Calculated properties

compound	space group	method	result
TiTaMo₄	F4̄3m	r²SCAN	volumetric mass density 10.02 g/cm³; average nearest-neighbour interatomic distance 2.769 Å; a-axis length 7.406 Å; ⟨dNN⟩ (Mo site, 6-fold coordination) 2.618 Å
Ba₃SrAu₂O	P1	GGA-PBEsol	volumetric mass density 6.905 g/cm³; average nearest-neighbour interatomic distance 2.823 Å; a-axis length 7.115 Å; unit-cell edge length b 7.246 Å; lattice constant c 9.198 Å
Bi₂SbGaSe₆	R3m	r2SCAN+D3(BJ)	volumetric mass density 6.750 g/cm³; average nearest-neighbour interatomic distance 2.787 Å; a-axis length 4.003 Å; lattice constant c 57.60 Å; average Se-site bond length (first coordination sphere) 2.862 Å
FeMn₂S₄	C2/m	GGA-PBEsol	volumetric mass density 5.494 g/cm³; average nearest-neighbour interatomic distance 2.215 Å; a-axis length 11.10 Å; unit-cell edge length b 3.188 Å; lattice constant c 5.557 Å; conventional unit cell angle β 115.4 °